Computed values

r2SCAN+rVV10 predicts that Tl2CdGeS4 (space group I-42m) has a formation energy from the elements of -0.57 eV/atom.

DFT (PBEsol) predicts that Ti5Si3C (space group P63/mcm, No. 193) has a formation energy from the elements of -0.90 eV/atom.

r2SCAN+rVV10 gives CuNb4Te2Se6 (space group C2/m, No. 12) a formation energy from the elements of -0.81 eV/atom.

r2SCAN meta-GGA gives YPd7Au4 (space group P-1, No. 2) a formation energy from the elements of -0.36 eV/atom.